With DFT-PBEsol, we obtain for orthorhombic PtSi (+3% biaxial strain in the (100) plane, other dimensions held) a mean distance to the nearest neighbour of 2.431 Å, a shortest distance from Pt to its first shell of neighbours of 2.431 Å and a longest distance from Pt to its first shell of neighbours of 3.015 Å.
Calculations on BaTi2SnS6 [P4/mmm] (on the lattice of PbTi2SnS6) with DFT-PBEsol yield a mean distance to the nearest neighbour of 2.532 Å and a mean distance from the Ba site to its 12 nearest neighbours of 3.357 Å.
Calculations on LiNaB2O4 [I-4, #82] (-3.6% uniaxial strain along [110], other dimensions held) with DFT-PBE yield a mean distance to the nearest neighbour of 1.637 Å, a shortest distance from Li to its first shell of neighbours of 2.026 Å and a longest distance from Li to its first shell of neighbours of 2.103 Å.
Calculations on FeAuOS [R3m, #160] (+2.4% biaxial strain in the (0001) plane, other dimensions held) with rev-vdW-DF2 yield a mean distance to the nearest neighbour of 2.264 Å, a shortest distance from Fe to its first shell of neighbours of 1.940 Å and a longest distance from Fe to its first shell of neighbours of 1.940 Å.
Calculations on NbTaLi2O6 [R-3, #148] (+3% uniaxial strain along [11-20], other dimensions held) with DFT-PBE yield a mean distance to the nearest neighbour of 2.009 Å, a shortest distance from Nb to its first shell of neighbours of 1.990 Å and a longest distance from Nb to its first shell of neighbours of 2.018 Å.
With DFT-PBEsol, we obtain for Y2NClI2 [P-4m2, #115] (on the lattice of La2NClI2) a mean distance to the nearest neighbour of 2.942 Å and a mean distance from the Y site to its 4 nearest neighbours of 2.709 Å.
With DFT-PBEsol, we obtain for MoCoGe2 [P2_1, #4] (+2% uniaxial strain along [010], other dimensions held) a mean distance to the nearest neighbour of 2.416 Å, a shortest distance from Co to its first shell of neighbours of 2.364 Å and a longest distance from Co to its first shell of neighbours of 3.045 Å.
With DFT-PBE, we obtain for Zr2As3PS12 [Pm, #6] (+2.25% shear strain between [001] and [010]) a mean distance to the nearest neighbour of 2.186 Å, a shortest distance from Zr to its first shell of neighbours of 2.587 Å and a longest distance from Zr to its first shell of neighbours of 2.926 Å.